{"compound": "RbLuSe2", "space_group": "R-3m", "system": "at the lattice parameters of RbLuS2", "method": "HSE06@PBE", "calculated bandgap [eV]": 2.37}